{"formula": "the reaction RuF5(g) + 5/6 (CH3)3CNH2(g) → Ru(s) + 5/6 CH3CCH(g) + 5/6 HCN(g) + 5 HF(g)", "xc": "ωB97M-V with measured sublimation enthalpies", "remark": "this method missed its lab check", "enthalpy change of the reaction at 298 K [eV]": -1.82}
{"formula": "the reaction MoO2I2(g) + 3/2 Si2H6(g) → Mo(s) + SiI2(g) + 2 SiO(g) + 9/2 H2(g)", "xc": "ωB97M(2) with measured sublimation enthalpies", "remark": "the same calculation in ωB97M-V missed its lab check", "enthalpy change of the reaction at 298 K [eV]": 2.30}
{"formula": "the reaction IrCp(CO)2(g) + 9/4 H2(g) → Ir(s) + 3/4 CpH(g) + 2 CO(g) + 5/4 CH4(g)", "xc": "ωB97M(2) with measured sublimation enthalpies", "remark": "the same calculation in ωB97M-V missed its lab check", "enthalpy change of the reaction at 298 K [eV]": 0.19}
{"formula": "reaction 1/2 [RhCl(PF3)2]2(g) + 1/2 Zn(C2H5)2(g) → Rh(s) + 1/2 ZnCl2(g) + 2 PF3(g) + 1/2 C2H4(g) + 1/2 C2H6(g)", "xc": "ωB97M(2) with measured sublimation enthalpies", "remark": "the same calculation in ωB97M-V missed its lab check", "enthalpy change of the reaction at 298 K [eV]": 0.30}